{"formula": "rutile NiF2", "sg": "P42/mnm", "xc": "r²SCAN+U", "αV/3 (r2SCAN+U, full QHA, 300 K) [10⁻⁶/K]": 7.9, "fraction of the positive contribution to thermal expansion canceled by modes with negative Grüneisen parameters at 300 K (r2SCAN+U) [%]": 12, "lab value": "linear thermal expansion coefficient = 9 10⁻⁶/K (rutile, along c, 298 K)"}